Calculated properties

formula; space group; functional; result
CuBS2; Pmc21; r2SCAN meta-GGA; bulk modulus 120 GPa
Co3Fe7SbO16; No. 186; r2SCAN+U; "largest local moment 3.99 μ_B; net magnetization 1.02 T; energetic preference for ferromagnetism over the lowest-lying alternative ordering -71 meV per magnetic atom"